{"compound": "Hf4RuRh", "space_group": "P4/mmm", "method": "DFT-PBEsol", "formation energy [eV/atom]": -0.55}
{"compound": "CdZn2Te3", "space_group": "P3m1", "method": "MACE-MPA-0 (machine-learned potential)", "formation energy [eV/atom]": -0.48}
{"compound": "Cu₃Ni₂Pt", "space_group": "#38", "method": "DFT-r2SCAN", "formation energy [eV/atom]": -0.02}
{"compound": "InLaSe₄TlY", "space_group": "#10", "method": "DFT-PBEsol", "formation energy [eV/atom]": -1.34}
{"compound": "CrIr2Ni9", "space_group": "P4/mmm", "method": "SevenNet-l3i5 (machine-learned potential)", "formation energy [eV/atom]": 0.00}
{"compound": "Cl₂F₆Fe", "space_group": "#148", "method": "OFR2", "remark": "doubtful: it includes the strain energy of another functional's geometry", "formation energy [eV/atom]": -1.26}
{"compound": "Cs₂F₄InK", "space_group": "#8", "method": "SCAN", "remark": "doubtful: it includes the strain energy of another functional's geometry", "formation energy [eV/atom]": -2.61}
{"compound": "Cu4SnSb", "space_group": "P4mm", "method": "DFT-HSE06", "formation energy [eV/atom]": -0.03}
{"compound": "C₂CdPbZr₄", "space_group": "#187", "method": "rSCAN", "remark": "doubtful: it includes the strain energy of another functional's geometry", "formation energy [eV/atom]": -0.77}
{"compound": "AlAs₂In₄P₃", "space_group": "#119", "method": "AM05", "formation energy [eV/atom]": -0.25}
{"compound": "HfMo₂O₈Ta", "space_group": "#12", "method": "DFT-PBEsol", "formation energy [eV/atom]": -2.49}
{"compound": "Be₄Cd₂S₃Se₃", "space_group": "#1", "method": "DFT-r2SCAN", "formation energy [eV/atom]": -0.92}